Calculated properties

tetragonal ordered In0.2Ga0.8As (I-4m2)
functional: r2SCAN
me*: 0.04 m_e

rhombohedral O6 Sc2 Sn1 Sr1 (R3)
functional: PBEsol
me*: 0.56 m_e

Mg3Lu2ScN3O3 (C2/m)
functional: r2SCAN
me*: 0.25 m_e

trigonal At3 Cs1 K2 (P-3m1)
functional: r2SCAN
me*: 0.29 m_e

rhombohedral H1 Te2 V1 (R3m), two-dimensional (2D) nanosheet, 3 layers
functional: HISS
me*: 0.48 m_e

triclinic Cu1 O4 Sr1 (P-1)
functional: LDA+U
remark: doubtful
me*: 1.75 m_e

rhombohedral As2 S1 Te2 (R-3m), two-dimensional (2D) nanosheet, 3 layers
functional: LDA
me*: 0.08 m_e

monoclinic Ag2 Al1 Ga1 S4 (C2/m)
functional: PBEsol
remark: doubtful
me*: 0.36 m_e

rhombohedral Au4 In1 O8 Sb3 (R-3m)
functional: r2SCAN
me*: 0.47 m_e

rhombohedral Cl3 Co1 (R-3), two-dimensional (2D) nanosheet, 3 layers
functional: rev-vdW-DF2
remark: doubtful
me*: 7.41 m_e

tetragonal At2 Cl2 Cs2 Sn1 (I4/mmm)
functional: r2SCAN
me*: 0.29 m_e

triclinic Cl2 Nb1 Se2 (P-1), two-dimensional (2D) nanosheet, 2 layers
functional: HSE06+D3
me*: 2.84 m_e